bare Cu(100), ordered monolayer of the thiol C12H26S (R-SH → RS* + ½ H2, R = dodecyl), 3.94 molecules per nm², 1 per cell | optB88-vdW on rev-vdW-DF2 geometries (remark: this kind of calculation missed its lab check; without the metal adatoms that real thiolates bind; such changes were mostly too negative; noisy by about 0.05 eV) | change in work function on coating -1.46 eV
bare anatase TiO2(101), ordered monolayer of the amine C6H7N (R-NH2 → RNH2*, R = phenyl), 2.58 molecules per nm², 1 per cell | BEEF-vdW on rev-vdW-DF2 geometries (remark: this kind of calculation missed its lab check; such changes were mostly too negative) | change in work function on coating (the step in the vacuum level, with no band bending) -1.46 eV
bare (0001)-oriented α-Al2O3 substrate, ordered monolayer of the carboxylic acid C11H5F17O2 (R-COOH → RCOO* + H*, R = 1H,1H,2H,2H-perfluorodecyl, H* on a surface anion), 2.04 molecules per square nanometre, with 2 in the computational cell | rev-vdW-DF2 (remark: this kind of calculation missed its lab check; such changes were mostly too negative; a surface atom has sunk, which raises the work function, and another form may be as low) | change in work function on coating (the step in the vacuum level, with no band bending) 0.27 eV
bare m-HfO2(001) surface, ordered monolayer of the amine C8H19N (R-NH2 → RNH2*, R = octyl), 3.79 molecules per square nanometre, with 1 in the computational cell | BEEF-vdW on rev-vdW-DF2 geometries (remark: this kind of calculation missed its lab check; such changes were mostly too negative) | change in work function on coating (the step in the vacuum level, with no band bending) -2.49 eV
clean ruthenium (0001) surface, ordered monolayer of the alcohol C4H10O (R-OH → RO* + ½ H2, R = butyl), 4.54 molecules per square nanometre, with 2 in the computational cell | rev-vdW-DF2 (remark: this kind of calculation missed its lab check; such changes were mostly too negative) | change in work function on coating -1.79 eV
clean tungsten (110) surface, ordered monolayer of the carboxylic acid C12H24O3 (R-COOH → RCOO* + ½ H2, R = 11-hydroxyundecyl), 4.04 molecules per square nanometre, with 2 in the computational cell | r2SCAN+rVV10 on rev-vdW-DF2 geometries (remark: this kind of calculation missed its lab check; such changes were mostly too negative) | change in work function on coating -2.55 eV
clean molybdenum (110) surface, ordered monolayer of the amine C10H6F17N (R-NH2 → RNH2*, R = 1H,1H,2H,2H-perfluorodecyl), 2.86 molecules per square nanometre, with 1 in the computational cell | r2SCAN+rVV10 on rev-vdW-DF2 geometries (remark: this kind of calculation missed its lab check; such changes were mostly too negative) | change in work function on coating -1.26 eV
bare Cu2O(111), ordered monolayer of the carboxylic acid C5H10O2 (R-COOH → RCOO* + H*, R = butyl, H* on a surface anion), 3.23 molecules per nm², 1 per cell | optB88-vdW on rev-vdW-DF2 geometries (remark: this kind of calculation missed its lab check; such changes were mostly too negative; a non-stoichiometric surface may be more stable; includes a rearrangement of the surface) | change in work function on coating (the step in the vacuum level, with no band bending) -0.74 eV